First-principles data

According to one-shot HSE06 on r²SCAN+rVV10 orbitals and geometries, the 5-cation-layer unsupported (110) slab of polar Pmn2_1 HfO$_2$ (HF adsorbed on both surfaces at 1 per 47 Å² each, indexed to lattice parameters 3.4, 5.1 and 3.8 Å) (remark: not checked against measurements; sensitive to the arrangement of H; the k-mesh can miss a band edge) has an IP (average of both sides) of 8.29 eV, a depth of the conduction band minimum below the vacuum level, averaged over both faces of 2.68 eV and a computed E$_g$ (counting any surface states) of 5.61 eV. According to optB88-vdW on rev-vdW-DF2 geometries, an ordered monolayer of the carboxylic acid C19H38O2 (R-COOH → RCOO* + ½ H2, R = octadecyl) on Cu(111) (clean surface) (molecules packed at 5.21 per nm², 2 to a cell) (remark: not checked against measurements) has a reaction energy per molecule relative to the uncoated surface and gas-phase molecules (negative = favorable) of -2.83 eV.